DFT results

When RbSe3Cl in R3m is calculated with DFT (r2SCAN) (remark: doubtful), the CBM effective mass is 1.95 m_e.
When hexagonal CuBr (copper(I) bromide) in P63mc is calculated with TPSS, the CBM effective mass is 0.17 m_e. Measurements on CuBr (cubic (Td), F-43m) find an electron mass of 0.25 m_e (single crystal).
When monoclinic As3Mg6Sb in Cm is calculated with optB88-vdW (remark: doubtful), the CBM effective mass is 0.23 m_e.
When H2CdO2 in P-3m1 (-2.4% biaxial strain in the (0001) plane, other dimensions held) is calculated with DFT (LDA), the CBM effective mass is 0.31 m_e.
When β-SrCN2 in R-3m (+0.8% biaxial strain in the (0001) plane) is calculated with mBJ (remark: doubtful), the CBM effective mass is 0.75 m_e.
We ran DFT-PBE on tetragonal MgO2Zn in P-4m2 (+0.8% biaxial strain in the (100) plane) and found that its CBM effective mass is 0.26 m_e.
When tetragonal LuNbO4 (lutetium niobate) in I41/amd is calculated with DFT-PBEsol, the CBM effective mass is 0.99 m_e.
When zincblende cadmium telluride in F-43m is calculated with DFT (r2SCAN), the CBM effective mass is 0.09 m_e. In experiments on CdTe (F-43m), the electron mass is 0.096 m_e (zincblende, 298 K).
We ran DFT-PBE on tetragonal Al2GaN3 in I4/mmm and found that its CBM effective mass is 0.46 m_e.
When Al2AsSb in P-4m2 (+1.5% biaxial strain in the (001) plane, other dimensions held) is calculated with DFT (LDA), the CBM effective mass is 0.09 m_e.
We ran GFN1-xTB (tight binding) on GeSi3 in P3m1 (-0.8% biaxial strain in the (0001) plane) (remark: doubtful) and found that its CBM effective mass is 0.30 m_e.
When chalcopyrite-type LiN2P (-1% uniaxial strain along [100]) is calculated with DFT-PBEsol, the CBM effective mass is 0.44 m_e.